When rhombohedral Y2GeI2 (R-3m, No. 166) is calculated with r²SCAN+rVV10, the D_calc is 5.16 g cm⁻³, the E_hull (compound itself excluded from the hull) is -57 meV per atom and the cohesion energy is 4.58 eV atom⁻¹.
We ran PET-MAD, on a structure that it relaxed and DFT didn't on the (10-11) facet of rhombohedral intermetallic TbNi3CuZn (R3m, No. 160) and found that its MLIP adsorption energy E_ads of C at the MLIP-relaxed geometry is 2.01 eV, its MLIP adsorption energy E_ads of O at the MLIP-relaxed geometry is -1.24 eV and its E_ads(C) − E_ads(O) (MLIP relaxation and energies) is 3.25 eV.
When silicon containing 10^17.3 Zn atoms/cm³ and 10^16 P atoms/cm³, heat-treated at 600 °C following growth in a 10^−4 bar hydrogen ambient at 1200 °C is calculated with r²SCAN (remark: in holes, at the solubility limit), the log10 doping limit (cm⁻³) is 17.35.
We ran r²SCAN+U on orthorhombic FeAsO4 (C2221, No. 20) and found that its computed band-gap energy is 3.27 eV.
We ran r²SCAN+rVV10 on the (100) facet of argutite (GeO2) (atoms: as cut) and found that its IE (semilocal DFT) is 8.29 eV and its electron affinity (semilocal DFT) is 5.72 eV.
We ran PET-MAD corrected by r²SCAN, by classical dynamics on monoclinic KLiY2O4 (potassium lithium yttrium oxide) (P2/m, No. 10) (element: Li, temperature: 600, vacancies: 2) and found that its log10 of the Li tracer diffusion coefficient (or its upper bound) at 600 K with 2% Li vacancies, from MD with a DFT-corrected potential is -5.54 cm²/s, its log Li-ion conductivity (or upper bound) at 600 K with 2% Li vacancies is -0.84 log₁₀ of S/cm and its Arrhenius barrier E_act for Li diffusion at a vacancy fraction of 2% on Li sites, by MD with a DFT-corrected force field is 0.34 eV.
When orthorhombic CuAlSiSe4 (P222, No. 16) is calculated with HSE06+D3, the computed E_g^dir is 1.99 eV, the D_calc is 4.74 g cm⁻³ and the E_hull (compound itself excluded from the hull) is 24 meV per atom. Experimentally, CuAlSiSe4 (tetragonal) has a density of 4.23 g/cm³.
When rhombohedral intermetallic CsHg (R-3m, No. 166) is calculated with r²SCAN, the net magnetization is 0.00 Bohr magnetons per atom.
When tetragonal TmAgS2 (thulium silver sulfide) (I41md, No. 109) is calculated with r²SCAN, the D_calc is 6.65 g cm⁻³ and the E_hull (compound itself excluded from the hull) is 19 meV per atom.
We ran r²SCAN on niobium-doped WSe2 with a dopant concentration of 10^19.6 cm⁻³, grown at 600 °C and anion share 0 (remark: in holes, at the solubility limit) and found that its log10 doping limit (cm⁻³) is 20.54.
We ran r²SCAN on orthorhombic V3GaN (vanadium gallium nitride) (Cmcm, No. 63) (remark: the magnetic order is undecided) and found that its net magnetization is 0.00 Bohr magnetons per atom.
When hexagonal AsSeI (P63mc, No. 186) is calculated with vdW-DF3-opt2, the enthalpy of formation is -0.15 eV atom⁻¹.
When PrNi2P2 (I4/mmm) is calculated with r²SCAN, with faces that a learned potential relaxed and DFT didn't, the nanoparticle formation energy ΔE_f at a size of 5 nm, using slab models relaxed only with a machine-learned interatomic potential is -0.865 eV atom⁻¹.
We ran HSE (25% exact exchange in Si, 33% in Ge) defect energies in mass action on Ge, doped with 10^19.95 cm⁻³ Al, grown at 700 °C and found that its log10 of the hole concentration in cm⁻³ is 19.95 and its chemical-potential supersaturation is -0.296 eV.
When hexagonal SrIr3B2 (strontium iridium boride) (P6/mmm, No. 191) is calculated with r²SCAN, the enthalpy of formation is -0.58 eV atom⁻¹.
When rhombohedral LiPbCl3 (lithium lead chloride) (R3c, No. 161) is calculated with r²SCAN+rVV10, the net magnetization is 0.00 Bohr magnetons per atom.
We ran HSE (33% exact exchange) defect energies in mass action on arsenic-doped ZnTe with a dopant concentration of 10^18.3 cm⁻³, grown at 900 °C and anion share 0.25 and found that its log10 of the hole concentration in cm⁻³ is 18.12, its common logarithm of the compensating charge per cubic centimetre is 15.06 and its chemical-potential supersaturation is -0.607 eV.
When PtIn (P6/mmm) is calculated with r²SCAN, the D_calc is 12.54 g cm⁻³, the E_hull (compound itself excluded from the hull) is 20 meV per atom, the cohesion energy is 4.65 eV atom⁻¹ and the DOS at E_F is 0.24 per eV per atom.
When Ac2OsSiAs (P4/nmm) is calculated with r²SCAN, the enthalpy of formation is -1.05 eV atom⁻¹.
When tetragonal ThRhSb2 (thorium rhodium antimonide) (P4/nmm, No. 129) is calculated with PBEsol, the V/N is 23.2 Å³ per atom.
We ran r²SCAN on FeNiP (P-62m) and found that its D_calc is 7.16 g cm⁻³, its E_hull (compound itself excluded from the hull) is 8 meV per atom, its cohesion energy is 4.66 eV atom⁻¹ and its DOS at E_F is 0.42 per eV per atom.
We ran r²SCAN+rVV10 on the (001) facet of orthorhombic intermetallic TaV (Cmmm, No. 65) and found that its surface energy per unit area is 2.65 J m-2.
We ran r²SCAN on tetragonal TlAcThN2 (thallium actinium thorium nitride) (I4mm, No. 107) and found that its D_calc is 9.31 g cm⁻³, its E_hull (compound itself excluded from the hull) is 82 meV per atom, its cohesion energy is 5.45 eV atom⁻¹ and its DOS at E_F is 0.11 per eV per atom.
When K2Zr11NbTe8 (Pmma) is calculated with r²SCAN, the D_calc is 5.77 g cm⁻³, the E_hull (compound itself excluded from the hull) is 4 meV per atom, the cohesion energy is 4.90 eV atom⁻¹ and the DOS at E_F is 0.48 per eV per atom.
When A15 V3Si (Pm-3n, No. 223) is calculated with r²SCAN, the D_calc is 5.87 g cm⁻³, the cohesion energy is 5.18 eV atom⁻¹ and the DOS at E_F is 1.21 per eV per atom. Measurements on V3Si (Pm-3n) find a density of 5.67 g/cm³ (A15, fast-neutron irradiated, hydrostatic weighing).
When Ni2Ga (P2/m) is calculated with r²SCAN (remark: the magnetic order is undecided), the net magnetization is 0.07 Bohr magnetons per atom.
When WAlB MAB phase is calculated with r²SCAN+rVV10, the enthalpy of formation is -0.33 eV atom⁻¹.
We ran r²SCAN, Reuss's bound at 300 K on O3-NaScO2 and found that its bulk modulus (Reuss bound) at 300 K calculated with r²SCAN is 103.9 GPa.
When cubic AcTe (actinium telluride) (Fm-3m, No. 225) is calculated with r²SCAN, the computed band-gap energy is 0.00 eV.
When NiGaSi (F-43m) is calculated with r²SCAN, the rigidity modulus is 52 GPa and the modulus of elasticity in tension is 139 GPa.
When the (010) surface of LaNiGa2 (Cmcm) is calculated with RPBE, the DFT (RPBE) adsorption energy for N* is -0.90 eV.
We ran HSE06 on rhombohedral ZrNI (R-3m, No. 166) and found that its computed band-gap energy is 1.49 eV.